The reaction HfCl4 → HfCl3* + Cl* (dissociative adsorption) on bare monoclinic ZrO2(-111) (1.33 nm² simulation cell) was studied in r²SCAN+rVV10, where its Bader charge of reacting Zr (TS) equals 2.70 e, its Bader charge of reacting O (TS) equals -1.28 e, its Bader charge of reacting Hf (TS) equals 2.55 e and its Bader charge of reacting Cl (TS) equals -0.70 e.